DFT results

compound	symmetry	system	theory	remark	result
Zr8CO3	#12	-	DFT-r2SCAN	-	states at the Fermi level 0.59 per eV per atom
Zn3CuCa4	#25	-	DFT-r2SCAN	-	elastic constant (C11) 43.6 GPa; elastic constant (C12) 27.9 GPa; elastic constant (C13) 29.7 GPa; elastic constant (C22) 64.3 GPa; elastic constant (C23) 26.5 GPa; elastic constant (C33) 49.2 GPa
Nb2Ta3	#139	-	DFT-r2SCAN	-	elastic constant (C11) 268 GPa; elastic constant (C12) 154 GPa; elastic constant (C13) 155 GPa; elastic constant (C33) 269 GPa; elastic constant (C44) 49.1 GPa; elastic constant (C66) 50.4 GPa
K5PO4F2	#38	-	DFT-r2SCAN	-	electron mass (along b) 0.59 m_e; electron mass (along c) 0.63 m_e; electron mass (along a) 0.66 m_e
Ta2SrN4	#63	-	DFT-r2SCAN	-	quadrupole coupling size (Ta) 1159 MHz; highest NQR line (Ta) 240 MHz
kappa-AlCo3C	#221	-	DFT-r2SCAN	-	unscreened plasma energy of free electrons 3.82 eV; lowest plasmon 17.13 eV; sunlight absorbed by an opaque piece 51 %; daylight through a 10 nm film 25 %; mean interband ε2 from 800 to 2500 nm 17
MgZnTe2	Pnma	-	r2SCAN+rVV10	-	energy of formation -0.64 eV per atom
Cu3NiLa2Ge4	#115	-	DFT-r2SCAN	-	plasma frequency 4.24 eV; rms Fermi velocity 5.12 ×10⁵ m/s; resistivity times mean free path 14.9 ×10⁻¹⁶ Ω m²; lowest plasma frequency 3.32 eV; highest plasma frequency 4.63 eV; resistivity times mean free path along best axis 12.7 ×10⁻¹⁶ Ω m²
IrY3Ba	#11	-	DFT-r2SCAN	-	states at Fermi level with spin-orbit coupling 0.78 per eV per atom
Pd6MgAs	#123	-	DFT-r2SCAN	-	mean Bader charge (Mg) 1.62 e; mean Bader charge (Pd) -0.30 e; mean Bader charge (As) 0.21 e
Ti2MnRh3	P4/mmm	-	DFT-r2SCAN	-	energy of formation -0.76 eV per atom
InLiTeS	#9	-	r2SCAN+rVV10	-	electron density of states mass 0.28 m_e; effective density of conduction states at 300 K 3.6e+18 per cm³; distance to the next conduction band 0.85 eV; hole mass 0.78 m_e; hole density of states mass 1.5 m_e; effective density of valence states at 300 K 4.5e+19 per cm³
V12Sn3Ge	Pmmm	-	DFT-r2SCAN	-	density 7.25 g/cm³
PtMo2Ti3	#123	-	DFT-r2SCAN	-	states at the Fermi level 0.94 per eV per atom
IrRhSrP2	#154	-	DFT-r2SCAN	-	mean Bader basin volume (Sr) 17.6 Å³; mean Bader basin volume (Rh) 17.9 Å³; mean Bader basin volume (Ir) 22.9 Å³; mean Bader basin volume (P) 17.0 Å³
Au4Sc3Ca	#166	-	DFT-r2SCAN	-	elastic constant (C11) 153 GPa; elastic constant (C12) 76.8 GPa; elastic constant (C13) 64.8 GPa; elastic constant (C33) 99.0 GPa; elastic constant (C44) 34.8 GPa; elastic constant (C14) -8.0 GPa
Li2Ba3Si2	Pbcm	-	r2SCAN shifted to the HSE06 gap	-	refractive index at long wavelengths 3.87; electronic permittivity 14.9; refractive index at 589 nm 3.88; birefringence at long wavelengths 0.170; birefringence at 589 nm 0.377; onset of direct absorption at 1 per μm 1.00 eV
ScY2LaSb4	#10	-	r2SCAN+rVV10	-	quadrupole coupling size (Sc) 1.30 MHz; highest NQR line (Sc) 0.274 MHz
TiCaRbCl6	#15	-	DFT-HSE06	-	theoretical band gap 2.81 eV
PtIrTiMg	#216	193Ir Mössbauer parameters	DFT-r2SCAN	-	isomer shift against Ir metal (Ir) 0.96 mm/s; quadrupole splitting (Ir) 0.00 mm/s
Cu2PtIr	#166	-	r2SCAN + SOC	-	magnetic anisotropy constant -5.08 MJ/m³; magnetic anisotropy energy -1.7 meV per magnetic atom; spin magnetisation 0.10 T
Sn2Au7Ca3Ge2	#44	-	DFT-r2SCAN	metallic, and in good metals electrons carry most of the heat	bulk over shear modulus 3.10; longitudinal sound speed 3.33 km/s; transverse sound speed 1.58 km/s; mean sound speed 1.78 km/s; Debye temperature 192 K; minimum lattice thermal conductivity 0.47 W/(m K)
AgBa3SbO6	#167	-	DFT-r2SCAN	-	mean electron mass 0.41 electron masses
NaSbPo2	#15	-	r2SCAN+rVV10	-	mean Bader basin volume (Na) 10.4 Å³; mean Bader basin volume (Sb) 30.1 Å³; mean Bader basin volume (Po) 47.9 Å³
ZnLiKCl4	#11	-	r2SCAN + SOC	-	valence spin splitting 0.00 meV; valence spin splitting coefficient α 0.00 eV Å; conduction spin splitting 0.00 meV; conduction spin splitting coefficient α 0.00 eV Å
Zn2Na2TeO6	#12	-	DFT-HSE06	-	theoretical band gap 3.89 eV
KRbTeO4	#40	-	DFT-r2SCAN	-	distance to the next valence band 0.00 eV
KSiF6	#166	-	DFT-r2SCAN	-	energy of formation -2.92 eV per atom
MnMoWTa	#216	-	DFT-r2SCAN	-	permittivity at 633 nm (ε1) -1.0; permittivity at 633 nm (ε2) 41
Ca8Pd2Bi	C2/m	-	DFT-r2SCAN	-	states at Fermi level with spin-orbit coupling 0.56 per eV per atom
NaI2	#15	-	r2SCAN+rVV10	-	plasma frequency 4.42 eV; rms Fermi velocity 13.2 ×10⁵ m/s; resistivity times mean free path 33.3 ×10⁻¹⁶ Ω m²; lowest plasma frequency 0.35 eV; highest plasma frequency 7.17 eV; resistivity times mean free path along best axis 12.7 ×10⁻¹⁶ Ω m²
Nb2P4O15	#2	-	DFT-HSE06	-	theoretical band gap 5.30 eV